Q: What does DFT (PBEsol) give for the band of the Si-O stretch of O bonded to Ru and Si (mixed with the bend of CH bonded to two C and Ru; C-C stretch of CH bonded to two C and Ru; 2 modes per cell) at the reacting site before the step O-Ru(C5H5)* + H2O → O-Ru(OH)* + CpH (earlier: RuCp2 binds at O-H and loses Cp as CpH) on hydroxylated (101) face of α-cristobalite SiO2 with 4.9 OH nm⁻² present as single silanols (computational cell 1.6 nm² in area) (remark: such values missed their lab check in r2SCAN+rVV10)?
A: The ω_harm (intensity-weighted mean) is 989 1/cm.

Task: estimate the rev-vdW-DF2 result for the band of the antisymmetric Ru-O stretch of O bonded to Al and three Ru (one mode per cell) at the reacting site after the step AlMe3 → AlMe2* + Me* on Ru(0001), with a quarter layer of O in hcp hollows (2×2) (computational cell 1.0 nm² in area) (remark: such values missed their lab check in r2SCAN+rVV10; the product may have lower forms).
Answer: harmonic wavenumber 319 1/cm

Q: What does DFT (PBEsol) give for the band of the Ti-Cl stretch of Cl bonded to Ti (mixed with the antisymmetric Hf-O stretch of O bonded to three Hf and Ti; antisymmetric Hf-O stretch of OH bonded to two Hf; one mode per cell) at the reacting site after the step O-H* + TiCl4 → O-TiCl3* + HCl on hydroxyl-terminated monoclinic HfO2(-111) with 2.3 terminal and 2.3 bridged OH per nm² (computational cell 1.3 nm² in area) (remark: such values missed their lab check in r2SCAN+rVV10; the product may have lower forms; less sure, as it couples to atoms that were held)?
A: The harmonic wavenumber is 428 1/cm.

Task: estimate the rev-vdW-DF2 result for the band of the bend of OH bonded to Ga (one mode per cell) at the reacting site after the step O-SnMe3* + H2O → O-SnMe2(OH)* + CH4 (earlier: SnMe4 binds at O-H and loses Me as CH4) on amorphous InGaZnO4 with 6.9 OH/nm² (computational cell 1.2 nm² in area) (remark: such values missed their lab check in r2SCAN+rVV10; one small patch, and a learned potential made the glass; the product may have lower forms).
Answer: harmonic wavenumber 1018 1/cm

Q: What does r2SCAN+rVV10 give for the band of the antisymmetric N-H stretch of weakly hydrogen-bonded NH2 bonded to Si (one mode per cell) at the reacting site after the step N-H* + RuCp2 → N-Ru(C5H5)* + CpH on β-Si3N4(0001) covered with NH2 (6.0 nm⁻²) and NH (6.0 nm⁻²) (computational cell 1.5 nm² in area) (remark: such values missed their lab check in r2SCAN+rVV10; the product may have lower forms)?
A: The harmonic wavenumber is 3594 1/cm and the harmonic frequency with H replaced by D is 2648 1/cm.

Q: What does rev-vdW-DF2 give for the band of the symmetric Si-N stretch of NH bonded to two Si (mixed with the rock of CH3 bonded to Si; Si-C stretch of CH3 bonded to Si; one mode per cell) at the reacting site after the step N-H* + SiMe3(NMe2) → N-SiMe3* + HNMe2 on Si(100)-2×1 saturated with one NH2 and one H per dimer (NH2 groups aligned on one side of the row) (computational cell 1.2 nm² in area) (remark: the product may have lower forms)?
A: The harmonic wavenumber is 653 1/cm.

Task: estimate the r2SCAN+rVV10 result for the band of the skeletal bend at CH bonded to two C and two Mo (mixed with the Mo-C stretch of CH bonded to two C and Mo; the lower in wavenumber of 2 such; 2 modes per cell) at the reacting site after the step aniline → NHPh* + H* (aniline dissociates at a bond to H) on clean Mo(110) surface (computational cell 1.1 nm² in area) (remark: such values missed their lab check in r2SCAN+rVV10; the product may have lower forms).
Answer: ω_harm (intensity-weighted mean) 519 1/cm and harmonic frequency with H replaced by D 509 1/cm

Q: What does r2SCAN+rVV10 give for a gain peak (mostly the C-H stretch of CH bonded to two C and Ir; the lower in wavenumber of 2 such) in the infrared difference spectrum (after less before, reacting groups only, field normal to the surface, 20 cm-1 line width) of the step RuCp2 → Ru(C5H5)* + C5H5* on clean Ir(111) surface (computational cell 1.0 nm² in area) (remark: such values missed their lab check in r2SCAN+rVV10; the product may have lower forms)?
A: The harmonic wavenumber is 3096 1/cm.

Q: What does r2SCAN meta-GGA give for the (Be_Ga–F_i) defect complex in wurtzite GaN (space group P63mc, no. 186) (charge -1, Cs symmetry, local vibrational mode: the 2nd highest of 7) (remark: may lie within the host's longitudinal optical band)?
A: The harmonic wavenumber is 782 1/cm.